Simulation summary

- cubic Sn2PbCaO6 (space group Fm-3m): HSE06 theoretical direct band gap 3.256 eV
- tetragonal ZrNiGeAs (space group P4/nmm): PBEsol net magnetic moment μ 0.04 μ_B/atom
- La6Sb3PSe2 (space group C2/m): r2SCAN DOS within ~0.4 eV of E_F 0.354 states/eV per atom, Hill-averaged shear modulus G_H 36.29 GPa, Hill-averaged Young's modulus 91.37 GPa, polycrystalline Poisson's ratio ν (Hill average) 0.259, longitudinal acoustic velocity (polycrystalline average) 4.292 km s⁻¹, shear sound speed (polycrystalline) 2.447 km s⁻¹
- MnRuCl6 (space group C2/m): rev-vdW-DF2 mean atomic volume 21.9 Å^3/atom
- Ba2InSbP (space group P21/m), at 2 GPa: PET-OMat-S (machine-learned potential) mean atomic volume 34.2 Å^3/atom
- CuC2N3 (space group Cmcm), +2% uniaxial strain along [001], other dimensions held: HSE06+D3 electron effective mass 0.44 m₀
- monoclinic InCdLiSe3 (space group Cm), (010) biaxial strain, ε = +2%: HSE06 theoretical direct band gap 1.902 eV, reciprocal of the direction-averaged inverse hole effective mass 0.464 m₀, strain energy per atom 4.431 meV per atom, average in-plane stress (tensile positive) 1.286 GPa
- tetragonal PbGaPt2Ca (space group P4/nmm), (001) biaxial strain, ε = -1.6%: PBEsol DOS within ~0.2 eV of E_F 0.459 states/eV per atom, average in-plane stress (tensile positive) -1.410 GPa
- trigonal SnCsSbBr6 (space group P312): PBEsol mean atomic volume 42.1 Å^3/atom
- Hf4Mn2Fe3Co3 (space group P-1): r2SCAN net magnetic moment μ 1.06 μ_B/atom
- Ni4Ag5 (space group I4/mmm): PBEsol (remark: without LO-TO splitting) highest phonon wavenumber at q = 0 (without LO–TO splitting) 251 cm-1
- trigonal MnLaSbO6 (space group P312), under an applied pressure of 6 GPa: HISS (remark: doubtful) reciprocal of the direction-averaged inverse hole effective mass 4.153 m₀